DFT results

| crystal | symmetry | case | method | average volume per atom [Å³ per atom] |
|---|---|---|---|---|
| ordered CuIn<sub>0.5</sub>Ga<sub>0.5</sub>Se<sub>1.5</sub>S<sub>0.5</sub> | Cm | - | HSE06 | 22.6 |
| LuNi<sub>2</sub>Si<sub>2</sub> | I4/mmm | uniaxially strained by +2% along [100] | r2SCAN | 14.4 |